DFT results

BEEF-vdW run on TaRh2(100) surface (Cmmm), d_slab = 7.8 Å finished: WF = 4.8 eV
SCAN+rVV10 run on LaCoAl (P21/c), (001) surface, 10.1 Å film finished: WF = 3.2 eV
LDA run on Ta3NbMn2(110) surface (P4/mmm), d_slab = 8.7 Å finished: WF = 4.3 eV
SOGGA run on Ti3Ta (Imm2), (100) surface, 5.6 Å film finished: WF = 3.4 eV
GGA-PBEsol run on PdCu4Zn5(110) surface (P4/mmm), d_slab = 8.3 Å (remark: doubtful: the cells may differ in a second way, such as a distortion that only some of them made, so their differences needn't come from the stated change) finished: WF = 4.7 eV
HSE06 run on Au5Ag6Ga, thin film exposing the (001) face, ~12 Å thick ({110} of the parent tetragonal lattice), outermost Ag replaced by In (remark: doubtful) finished: WF = 4.2 eV
HSEsol run on CrAl12, (001) film, about 8 Å thick (remark: doubtful) finished: WF = 4.1 eV
MGGAC run on vanadium tetraphosphide (VP4), thin film exposing the (001) face, ≈8 Å thick, P → Sb substitution at the outermost P sites finished: WF = 4.9 eV
HSE06 run on Y3NiIn5(10-10) surface (P-62m), d_slab = 19.1 Å finished: WF = 3.7 eV
r2SCAN+SOC run on Mg2Sc3Pd4 (P-3m1), (0001) surface, 8.7 Å film finished: WF = 2.8 eV
r2SCAN+D3(BJ)-ATM run on Ba2MgSn6(11-20) surface (P-3m1), d_slab = 6.9 Å finished: WF = 3.9 eV
vdW-DF-cx run on MnCuGa(10-10) surface (P-62m), d_slab = 8.1 Å finished: WF = 4.3 eV